Calculated properties

We ran r2SCAN on Y4ZnS3 [No. 139] and found that its magnetization M is 0.00 μ_B/atom.

We ran r2SCAN on Ti3Fe [No. 71] and found that its magnetization M is 0.12 μ_B/atom.

When Ba3Lu4O9 [No. 146] is calculated with r2SCAN, the magnetization M is 0.00 μ_B/atom.

We ran r2SCAN on Nb12GaSn3 [No. 47] and found that its magnetization M is 0.00 μ_B/atom.